DFT results

| formula | symmetry | functional | heat of formation [eV/atom] |
|---|---|---|---|
| CaRh3Ga2 | P6/mmm, #191 | HSE06 | -0.80 |